First-principles data

| formula | case | functional | remark | result |
|---|---|---|---|---|
| low-cristobalite SiO₂(101) carrying 4.9 single silanol (≡Si–OH) sites per nm² | etch step (*O)SiF3 + SF4(g) → *OSF3 + SiF4(g) (SF4 breaking the last Si-O back bond; once the site has reacted with 2 HF), cell area 1.63 nm² | transition-state theory on HSE06-D3(BJ)//r2SCAN+rVV10 | r2SCAN+rVV10 missed its lab check on barriers | log10(r/s⁻¹) for barrier crossing per vacant site from the gas at 1 Torr and 25 °C -14.0; log10(r/s⁻¹) for barrier crossing per vacant site from the gas at 1 Torr and 250 °C -8.6; log10(r/s⁻¹) for barrier crossing per vacant site from the gas at 1 Torr and 600 °C -5.5; log10(k/s⁻¹) for barrier crossing from the adsorbed state at 25 °C -9.8; log10(k/s⁻¹) for barrier crossing from the adsorbed state at 250 °C -1.3; log10(k/s⁻¹) for barrier crossing from the adsorbed state at 600 °C 3.2 |
| otherwise H-covered Si(111) | reaction SiHCl3(g) → SiCl3* + H* (dissociative adsorption) at two neighbouring top atoms (bare Si and bare Si), 1.15 nm² cell | transition-state theory on rev-vdW-DF2//r2SCAN+rVV10 | r2SCAN+rVV10 missed its lab check on barriers | log10(rate/s⁻¹) per free site from the gas at 1 Torr, 400 °C 4.2; log10(rate/s⁻¹) per free site from the gas at 1 Torr, 600 °C 3.7; log10(rate/s⁻¹) per free site from the gas at 1 Torr, 800 °C 3.5; log10(rate/s⁻¹) per free site from the gas at 1 Torr, 1000 °C 3.3 |
| Si0.5Ge0.5(100)-(2×1), with one H on each dimer atom | etch step Cl2(g) → Cl (on a further Si) + Cl (on a further Si), with the surface's Ge-Si and Ge-Si parted (the first reaction of Cl2 near the Ge-Ge back bond of (*Ge)2(*SiH)GeH), 1.22 nm² cell | transition-state theory on r2SCAN+rVV10 | this method missed its lab check on barriers; a lower path may exist; another bond may react more easily; one random arrangement of the alloy; the path was followed in a higher electronic state | log10(rate/s⁻¹) per free site, from the gas at 1 Torr and 25 °C 2.5; log10(rate/s⁻¹) per free site, from the gas at 1 Torr and 250 °C 2.6; log10(rate/s⁻¹) per free site, from the gas at 1 Torr and 600 °C 2.8; log10(k/s⁻¹) from the adsorbed state at 25 °C 7.5; log10(k/s⁻¹) from the adsorbed state at 250 °C 9.5; log10(k/s⁻¹) from the adsorbed state at 600 °C 10.6 |